Simulation summary

Compound; Symmetry; System; Theory; Phonon thermal conductivity (κ_ph) [W/(m·K)]; κ_lat without phonon-isotope scattering [W/(m·K)]; Lattice thermal conductivity at a crystallite size of 100 nm [W/(m·K)]; Phononic thermal diffusivity [mm²/s]; ρc_v [MJ/(m³ K)]; Heat-capacity-weighted anharmonic phonon linewidth as a percentage of frequency
Ni₂InSbO₆; R3, No. 146; calculated at 600 K; r²SCAN+U; 6.0; 6.1; 4.0; 1.7; 3.46; 3.0